Calculated properties

Formula	Symmetry	Theory	Remark	top zone-centre optical mode [cm-1]
Cu3Rh2	I4/mmm	r2SCAN	without LO-TO splitting	246